DFT results

DFT-r2SCAN predicts that an extra Re atom in amorphous Ru50Ti50 (relaxed from the largest voids, mean over sites) (remark: this method missed its lab check; a learned potential made the glass; other atoms move most in some hops; single hops understate the barrier to diffusion) has a lowest single-hop migration barrier of 1.01 eV.